Simulation summary

| crystal | symmetry | theory | formation enthalpy [eV/atom] | experiment |
|---|---|---|---|---|
| Sn2(BO3)Cl | P321 | PBE | -1.6 | - |
| BeCrO4 | I-4 | PBEsol | -2.1 | - |
| Ca2TiTcO6 | P21/c | r2SCAN | -2.9 | - |
| Tl2S | P-3 | r2SCAN+rVV10 | -0.4 | Tl2S (anti-CdI2 type): formation enthalpy -97 kJ/mol |